Computed values

1. Fe3CrO6 (Ia-3), transition: Néel: HSE06 fit to orders Weiss temperature θ from exchange constants fitted to HSE06 spin-configuration energies -499 K
2. Os2Ca2O7 (#227), transition: Néel: HSE06 fit to orders Weiss temperature θ from exchange constants fitted to HSE06 spin-configuration energies -955 K
3. Zn4FeScO7 (P63/mmc), transition: Néel: HSE06 fit to orders Weiss temperature θ from exchange constants fitted to HSE06 spin-configuration energies -1241 K
4. NiFe2O4 (NFO) (#12), transition: either: HSE06 fit to orders Weiss temperature θ from exchange constants fitted to HSE06 spin-configuration energies -893 K
5. Ni3CuNaO8 (#166), transition: Néel: HSE06 fit to orders Weiss temperature θ from exchange constants fitted to HSE06 spin-configuration energies -112 K
6. Mg3V2O5 (C2/m), transition: Néel: HSE06 fit to orders Weiss temperature θ from exchange constants fitted to HSE06 spin-configuration energies -1190 K
7. Ti3Mg3O8 (#15), transition: Néel: HSE06 fit to orders Weiss temperature θ from exchange constants fitted to HSE06 spin-configuration energies -2 K
8. WMn2CoO6 (#146), transition: Néel: HSE06 fit to orders Weiss temperature θ from exchange constants fitted to HSE06 spin-configuration energies -201 K
9. CrCuF8 (#63), transition: Curie: HSE06 fit to orders Weiss temperature θ from exchange constants fitted to HSE06 spin-configuration energies -306 K, spin-wave bandwidth (HSE06, total-energy mapping) 138 meV
10. Cu2GeO4 (I41/a), transition: Néel: HSE06 fit to orders Weiss temperature θ from exchange constants fitted to HSE06 spin-configuration energies -102 K; vs observed: Cu2GeO4 (spinel, I41/amd): Curie-Weiss temperature = -89 K
11. Mn3Li8Ge4O15 (#8), transition: Néel: HSE06 fit to orders Weiss temperature θ from exchange constants fitted to HSE06 spin-configuration energies -1011 K